The reaction Mo(CO)2(NO)* + H2 → Mo(CO)(NO)(H2)* + CO on amorphous SiO2 with 4.1 OH per nm², carrying the product of O-H* + Mo(MeCp)(CO)2(NO) → O-Mo(CO)2(NO)* + MeCpH (1.45 nm² cell) was studied in r²SCAN+rVV10 (remark: one patch of a glass that a learned potential made; the saddle may be that of another motion; the slab has a lower form), where its Mo–H separation at the saddle point for the bond that forms equals 1.73 Å, its Mo–C separation at the saddle point for the bond that breaks equals 3.67 Å, its lower bound on the magnitude of the imaginary vibrational frequency at the transition state equals 37 cm^-1 and its zero-point correction to the TS energy referenced to the separated reactants equals 0.08 eV.